Calculated properties

According to GGA-PBEsol, the band of the bend of OH bonded to Si (mixed with the Si-O stretch of OH bonded to Si; motion of the slab's own bonds; 4 modes per cell) at the reacting site after the step O-SiMe3* + SiCl4 → O-SiCl3* + SiMe3Cl (earlier: SiMe3(NMe2) binds at O-H and loses NMe2 as HNMe2) on α-cristobalite SiO2(101) slab bearing 4.9 single silanols (≡Si-OH) per square nanometer of surface (lateral cell size 1.6 nm²) (remark: not checked against measurements; the product may have lower forms) has an infrared intensity I⊥ (per cell, field perpendicular to the surface plane) of 240 km/mol.